{"formula": "vacancy-ordered double perovskite Br6Rb2Sn", "case": "-0.75% isotropic strain within the (001) plane", "xc": "DFT-PBEsol", "remark": "doubtful", "directionally averaged hole effective mass (harmonic mean) [m_e]": 1.024}
{"formula": "ReMo3Se8", "sg": "Imm2", "xc": "LAK", "DOS within ~0.4 eV of EF [states/eV per atom]": 0.226}
{"formula": "CdHg2Zn3O6", "sg": "Cm", "case": "+3% biaxial strain in the (100) plane", "xc": "TPSS", "average volume per atom [Å³ per atom]": 15}
{"formula": "LaNaO6Zr2", "sg": "Fm-3m", "xc": "MACE-MPA-0+D3(BJ) (machine-learned potential)", "average volume per atom [Å³ per atom]": 14}
{"formula": "rhombohedral Cr2Se3", "case": "+2.4% isotropic strain within the (0001) plane", "xc": "optB86b-vdW", "net magnetization [Bohr magnetons per atom]": 1.2}
{"formula": "L12 Pt3Sn", "sg": "Pm-3m", "case": "at 5 GPa", "xc": "DFT-PBEsol", "calculated Eg [eV]": 0.0}
{"formula": "La2YAlO6", "sg": "P4/mmm", "xc": "MACE-MPA-0 (machine-learned potential)", "average volume per atom [Å³ per atom]": 14}
{"formula": "CInScTa", "sg": "P-3m1", "case": "0% unlike-species pairs, P3m1 ordering", "xc": "LAK", "remark": "doubtful: it includes the strain energy of another functional's geometry", "energy relative to the ordered P-6m2 structure [meV per atom]": 84.23}